DFT results

Calculations on an O atom (bonded to 1 In and 2 Zn at 1.89 to 2.04 Å) in amorphous In-Ga-Zn-O (In:Ga:Zn = 1:3:2) (pristine structure from quench run 8) with LAK on r2SCAN geometries (remark: such values missed their lab check; a learned potential made the glass) yield a ¹⁷O QCC (C_Q) of 5.17 MHz. Calculations on an O atom (bonded to 2 In, 1 Ga and 1 Zn at 1.96 to 2.21 Å) in amorphous In-Ga-Zn oxide (In:Ga:Zn = 4:1:1) (defect-free, quenched sample 6) with r2SCAN with semicore states (remark: such values missed their lab check; a learned potential made the glass) yield a ¹⁷O QCC (C_Q) of -1.12 MHz. With LAK on r2SCAN geometries, we obtain for an O atom (bonded to 2 In and 2 Zn; 3.19 Å from the defect) at an O vacancy with one H 4.3 Å away (charge -1; as H on metal; the missing O was bonded to 2 In and 2 Zn; the metals nearest to the vacant site are In at 1.7 Å, Zn at 1.9 Å, Zn at 2.0 Å, Zn at 2.6 Å and Zn at 3.3 Å) in amorphous In-Ga-Zn oxide (In:Ga:Zn = 1:1:2) (remark: such values missed their lab check; a learned potential made the glass; it may ionize in a larger cell; metals trap two of the electrons, and in HSE06 such forms are almost never as stable as charge +1; includes a lasting rearrangement of the glass) a ¹⁷O QCC (C_Q) of -1.92 MHz. Calculations on an O atom (bonded to 4 In; 3.57 Å from the defect) at interstitial H (charge +1; as a hydroxyl; nearest metals In at 2.6 Å, In at 2.8 Å, In at 2.9 Å, In at 2.9 Å and In at 3.1 Å) in amorphous In-Zn oxide (In:Zn = 5:1) with HSE06 on r2SCAN geometries (remark: such values missed their lab check; a learned potential made the glass; the sign means little, as η is near 1) yield a ¹⁷O QCC (C_Q) of -2.31 MHz. With r²SCAN, we obtain for an O atom (bonded to 3 In and 1 Zn; 3.90 Å from the defect) at an O vacancy (charge 0; the missing O was bonded to 4 Zn; nearest metals Zn at 1.6 Å, Zn at 1.6 Å, Zn at 1.7 Å, Zn at 2.1 Å and Ga at 3.5 Å) in amorphous In-Ga-Zn-O (In:Ga:Zn = 5:1:6) (remark: such values missed their lab check; a learned potential made the glass; the sign means little, as η is near 1) a ¹⁷O QCC (C_Q) of 1.74 MHz and a quadrupolar asymmetry of 0.97. Calculations on an O atom (of a hydroxyl; neighbours In at 2.21 Å (which has 6 O), In at 2.27 Å (5 O); H at 0.970 Å; 0.97 Å from the defect) at interstitial H (charge -1; as a hydroxyl; nearest metals Zn at 2.3 Å, In at 2.5 Å, In at 2.7 Å, In at 2.8 Å and In at 2.9 Å) in amorphous In-Zn-O with In:Zn = 2:1 with r²SCAN (remark: such values missed their lab check; a learned potential made the glass; it may ionize in a larger cell; metals trap two of the electrons, and in HSE06 such forms are almost never as stable as charge +1) yield a ¹⁷O QCC (C_Q) of -6.13 MHz and a quadrupolar asymmetry of 0.65. With HSE06 on r2SCAN geometries, we obtain for an O atom (of a hydroxyl; neighbours Ga at 1.90 Å (which has 5 O), In at 2.19 Å (5 O); H at 0.981 Å; 0.98 Å from the defect) at interstitial H (charge -1; as a hydroxyl; nearest metals Ga at 2.3 Å, Ga at 2.4 Å, In at 2.6 Å, In at 2.8 Å and Ga at 3.0 Å) in amorphous In-Ga oxide (In:Ga = 2:1) (remark: such values missed their lab check; a learned potential made the glass; it may ionize in a larger cell; metals trap two of the electrons, and in HSE06 such forms are almost never as stable as charge +1; includes a lasting rearrangement of the glass) a ¹⁷O QCC (C_Q) of -5.48 MHz and a quadrupolar asymmetry of 0.83. With HSE06 on r2SCAN geometries, we obtain for an O atom (bonded to 3 Ga; 3.14 Å from the defect) at an O vacancy holding one H (charge -1; as H on metal; the missing O was bonded to 2 In and 2 Ga; nearest metals In at 1.8 Å, Ga at 2.0 Å, In at 2.1 Å, Ga at 2.5 Å and Ga at 3.7 Å) in amorphous In-Ga-O with In:Ga = 1:2 (remark: such values missed their lab check; a learned potential made the glass; metals trap two of the electrons, and in HSE06 such forms are almost never as stable as charge +1) a ¹⁷O QCC (C_Q) of 6.61 MHz.